Computed values

GaCuMg₂Se₄ in I4̄, #82, external pressure of 4 GPa | PBEsol | median of the optical transition energies: 5.284 eV
CuAu-I-type MnPt, +2% isotropic strain within the (100) plane | r2SCAN | magnetization M: 0.00 Bohr magnetons per atom
GaS in R3̄m, #166, +2% isotropic strain within the (101̄0) plane | r2SCAN+D3(BJ) | hole effective mass (harmonic mean over directions): 0.519 m₀ | ΔE vs. the undeformed cell: 3.763 meV atom⁻¹ | avg. in-plane stress (+ = tension): 1.413 GPa
K2CdCl4 in C2/m | PBEsol | electron effective mass m*: 0.42 m₀
FeCuBr₂I₂ in P1, #1, +2% isotropic strain within the (001) plane | r2SCAN+rVV10 | volume per atom: 31.9 Å3/atom
TiTa₂SiC₄ in P3m1, #156 | PET-MAD-S 1.6 (machine-learned potential) | formation energy per atom: -0.22 eV/atom
NiSiP2 in P-4m2, C222 order | PET-OMat-S (machine-learned potential) | volume per atom: 17.0 Å3/atom
SnHgSeTe in Amm2, #38 | HISS | theoretical bandgap energy: 0.00 eV
W₇Si in I4/mmm, #139, fixed Ta₇Si cell | r2SCAN | theoretical bandgap energy: 0.00 eV
IrCoW₂Si₂ in R3̄m, #166 | HSE06 | D(E) averaged from about 0.2 eV below to about 0.2 eV above EF: 0.460 states/eV per atom
Rb4MoS4 in P-43m, +1.2% shear strain between [110] and [001] | HSE06@PBE | highest spin magnetic moment among all atomic sites: 1.348 μB
Au₃Ba₂P₃ in Immm, #71 | MACE-MPA-0 (machine-learned potential) | frequency of the lowest Γ-point optical mode (negative values denote imaginary frequencies): -47.28 1/cm